Computed values

Within HSE06, MoS₆W (space group P3m1) is found to have a theoretical smallest direct gap of 0.514 eV.

C₈H₅ClN₄ (space group P-1) (biaxial ε∥ = +0.5%, (001) plane) was studied in r²SCAN+D3(BJ), where its theoretical smallest direct gap equals 2.987 eV.